Computed values

* polar dissociation of an isolated SiBrI molecule to SiI⁺ and Br⁻ by electron impact: PBE0-D3(BJ)//ωB97X-D3(BJ) (remark: not checked against measurements) thermochemical threshold at 0 K 7.67 eV
* Si32C16O48H32 model of organosilicate glass (SiCOH) in which one bridge in four is CH2, reaction Si-C + H2O → Si-OH + H-C of one molecule with one Si-C bond, in the activated complex, from one site chosen for its low-lying saddle point, scissile bond 1.86 Å, target Si with a first shell of 3 O and 1 C, leaving C with 2 H and 2 Si at 110°, 110° and 112° to the scissile bond: r2SCAN+rVV10 (remark: the glass is a bond-switching model) Bader atomic charge Q of the attacked silicon centre 3.19 e, Bader charge of the leaving carbon -1.30 e, QTAIM charge of the molecule's O atom -1.39 e, q_Bader(transferred H) 0.56 e
* melt-quenched amorphous InGaZnO4 (quench rate 270 K/ps), In atom (neighbours O at 2.03, 2.11, 2.14, 2.20 and 2.22 Å; nearest metal In at 3.19 Å; 4.32 Å from the defect) at an O vacancy holding one H (charge 0; as H on metal; the missing O was bonded to 1 In, 1 Ga and 1 Zn; nearest metals Zn at 1.7 Å, In at 2.1 Å, Ga at 2.5 Å, Zn at 3.2 Å and Zn at 3.5 Å): LAK on r2SCAN geometries (remark: a learned potential made the glass; this form is never the stable one in HSE06) s-like net spin within the atom's PAW radius 0.002 electrons, α minus β p-electron population in the atom's PAW sphere 0.001 electrons, d-orbital spin population in the atom's PAW sphere 0.001 electrons
* F-for-O substitution in amorphous Ga-Zn oxide with 2 Ga to every 1 Zn, O site originally coordinated by two Ga (1.82, 1.84 Å) and one Zn (1.95 Å), Fermi level at the CBM, referenced to ½F2 and ½O2: HSE06 (relaxed in HSE06) (remark: a learned potential made the glass; not checked against measurements; one site in one model; includes a lasting rearrangement of the glass) formation energy of the defect in the +1 charge state -0.24 eV, formation energy of the defect in the -1 charge state 0.46 eV